Simulation summary

Task: estimate the PBEsol result for ordered Rb0.5Na0.5Mg0.25Zn0.75As [No. 42] (remark: doubtful: the gap is so narrow that the bands may be inverted).
Answer: directionally averaged hole effective mass (harmonic mean) 0.428 m₀

Q: What does r2SCAN give for NaAg2BiBrCl5 [P1]?
A: The enthalpy of formation is -1.11 eV atom⁻¹.

Q: What does PET-OMat-S (machine-learned potential) give for Ni5Nb [No. 189]?
A: The arithmetic mean of the Voigt and Reuss shear moduli is 66.25 GPa, the modulus of elasticity (Hill average) is 179.5 GPa, the elastic stiffness coefficient c11 is 294.8 GPa, the elastic stiffness coefficient c12 is 187.7 GPa, the elastic stiffness coefficient c13 is 134.8 GPa and the elastic stiffness coefficient c33 is 347.7 GPa.

Task: estimate the GFN1-xTB (tight binding) result for ordered Sn0.4375Ge0.5625 [No. 156].
Answer: elastic stiffness coefficient c11 57.20 GPa, elastic stiffness coefficient c12 77.53 GPa, elastic stiffness coefficient c13 45.13 GPa, elastic stiffness coefficient c33 114.3 GPa and elastic stiffness coefficient c44 17.08 GPa

Q: What does HSE06 give for BaCu2P4 [Fddd]?
A: The ρ_calc is 4.337 g/cm3, the average nearest-neighbor distance is 2.367 Å, the cell parameter a is 6.258 Å, the length of lattice vector b is 8.559 Å, the unit cell dimension c is 22.20 Å and the mean distance between the copper site and the 2 closest atoms is 2.242 Å.

Task: estimate the HSE06 result for Al2GaBP4 [No. 156].
Answer: atomic volume 18.2 A^3/atom

Task: estimate the HSE06 result for Hg3Pt2Sr [No. 191] (+1.12% shear deformation between [0001] and [11-20]).
Answer: computed E_g 0.00 eV

Q: What does PBEsol give for Ti2TaNbC4 [P2/m] (remark: without LO-TO splitting)?
A: The highest-frequency Γ mode without LO–TO splitting is 725 cm⁻¹.